When Ag2GeAsSe4 (space group P1) is calculated with r2SCAN, the As quadrupolar coupling magnitude is 71.3 MHz and the highest pure quadrupole resonance frequency of arsenic is 35.9 MHz.
When Zn8NbHf3 (space group P3m1, #156) is calculated with r2SCAN, the theoretical fundamental gap including spin–orbit effects is 0.00 eV.
When VInO4 (space group Cmcm, #63) is calculated with GW (G0W0 from r2SCAN), the theoretical bandgap is 5.37 eV.
When Ni3Pt4 (space group R3) is calculated with r2SCAN, the electron occupation of the 3d subshell per nickel atom is 8.7, the EF-referenced center of mass of the occupied Ni 3d partial DOS is -2.18 eV, the electron occupation of the 5d subshell per platinum atom is 9.0 and the EF-referenced center of mass of the occupied Pt 5d partial DOS is -3.71 eV.
When C14H13O5P (space group P-1, #2) is calculated with r2SCAN+rVV10, the theoretical minimum direct band gap is 3.01 eV.
We ran r2SCAN on MgFe2Rh4Al (space group P4/mmm) and found that its C11 is 348 GPa, its C12 is 109 GPa, its C13 is 132 GPa, its C33 is 315 GPa, its C44 is 120 GPa and its C66 is 94.5 GPa.
We ran r2SCAN on LaSr2Si4 (space group Immm, #71) and found that its volume per atom is 24.8 Å3/atom.
When Al2Ca3Sb4 (space group C2/c, #15) is calculated with r2SCAN+rVV10, the formation energy per atom is -0.83 eV atom⁻¹.